Calculated properties

Formula; Space group; Case; Method; Result
ordered CeSeBr0.5Cl0.5; P-4m2; -2% axial strain in the [001] direction; PET-OMat-S (machine-learned potential); mean atomic volume 26 Å3/atom
Ta2GaC; R-3m; -; SevenNet-0 (machine-learned potential); "arithmetic mean of the Voigt and Reuss shear moduli 52.15 GPa; aggregate Young's modulus Y (VRH) 142.2 GPa; single-crystal elastic constant C11 229.9 GPa; single-crystal elastic constant C12 118.9 GPa; single-crystal elastic constant C13 153.5 GPa; single-crystal elastic constant C33 276.1 GPa"